First-principles data

compound, space group, theory, strongest infrared line [cm-1], strongest infrared line's intensity [km/mol], total infrared intensity [km/mol], highest polar longitudinal frequency [cm-1]
pyrite-type SnO2, "Pa-3, cubic", DFT-r2SCAN, 471, 1516, 2340, 693